Simulation summary

Calculations on an ultrathin sheet of rhombohedral In2 Se1 Te1 [No. 160] (1 layer) with HSE06@PBE yield a calculated E<sub>gap</sub> of 1.75 eV. Calculations on a neutral As-on-Ga antisite (site 5 of 7) in Ga7PAs4Sb2 [Cm] (42-atom cell) with PBEsol (remark: doubtful) yield a cell spin magnetic moment of 0.338 μ_B and a maximum atom-resolved spin moment of 0.031 μ_B.